At the r2SCAN meta-GGA level, a (101) slab of Y3CdN (yttrium cadmium nitride) [Imma, #74] shows a surface energy of 1.20 J/m2. At the r2SCAN meta-GGA level, a (10-1) slab of Ni5O6 (nickel oxide) [C2/m, #12] shows a surface energy of 0.93 J/m2. At the r2SCAN meta-GGA level, the (11-22) surface of AlB2-type MgB2 [P6/mmm] shows a surface energy of 1.99 J/m2. At the r2SCAN+rVV10 level, a (001)-oriented CaSbS2Br surface [C2/m, #12] shows a surface energy of 0.30 J/m2. According to r2SCAN meta-GGA, a (310) slab of Sc5AlSe4 (scandium aluminum selenide) [I4/m, #87] has a surface energy of 0.59 J/m2. At the r2SCAN meta-GGA level, a (01-12)-oriented dolomite-type MgSnB2O6 surface shows a surface energy of 1.11 J/m2. According to r2SCAN meta-GGA, a (110) slab of ZnIn2SnP4 (zinc indium tin phosphide) [I-4, #82] (remark: may be polar) has a surface energy of 0.82 J/m2. According to r2SCAN meta-GGA, the (101) surface of KInSe2 [I-42d] has a surface energy of 0.34 J/m2. At the r2SCAN meta-GGA level, a (010)-oriented Al2MgSiN4 surface [Pmn2_1, #31] shows a surface energy of 2.14 J/m2. At the r2SCAN meta-GGA level, the (111) surface of Hf2GaSi [P21/m] shows a surface energy of 1.76 J/m2. At the r2SCAN+rVV10 level, a (100) slab of (C4H4N2)(C2I2) [P-1, #2] shows a surface energy of 0.17 J/m2. At the r2SCAN meta-GGA level, the (111) surface of Th4NiGe8 [Pmm2] (no spin) shows a surface energy of 1.12 J/m2. At the r2SCAN meta-GGA level, a (001)-oriented ramsdellite-type titanium dioxide surface shows a surface energy of 0.59 J/m2. Experimentally, TiO2 (rutile, P42/mnm) has a mean surface energy of 2.2 J/m² (anhydrous surface). According to r2SCAN meta-GGA, a (130)-oriented intermetallic Sr2Zn3Sn6 surface [Cmcm, #63] has a surface energy of 0.65 J/m2. According to r2SCAN meta-GGA, the (110) surface of NaTl2InF6 [Fm-3m] has a surface energy of 0.35 J/m2. At the r2SCAN meta-GGA level, a (110)-oriented GdAsO3 surface [P2_1/c, #14] shows a surface energy of 0.50 J/m2.